First-principles data

Ba3Al2Sn2 (space group Immm), r2SCAN structure, axes a < b < c | DFT-PBEsol | ballistic conductance per area (across the (001) plane): 0.0558 ×10¹⁵ S/m² | ballistic conductance per area (across the (100) plane): 0.221 ×10¹⁵ S/m² | ballistic conductance per area (across the (010) plane): 0.154 ×10¹⁵ S/m² | ballistic conductance per area (across the (110) plane): 0.206 ×10¹⁵ S/m² | ballistic conductance per area (across the (101) plane): 0.216 ×10¹⁵ S/m² | ballistic conductance per area (across the (011) plane): 0.150 ×10¹⁵ S/m²
Li2PdGa (space group F-43m) | DFT-r2SCAN (remark: not checked against measurements) | ballistic conductance per area (across the (001) plane): 0.935 ×10¹⁵ S/m² | ballistic conductance per area (across the (110) plane): 0.887 ×10¹⁵ S/m² | ballistic conductance per area (across the (111) plane): 0.903 ×10¹⁵ S/m² | ballistic conductance per area (mean over all planes): 0.907 ×10¹⁵ S/m²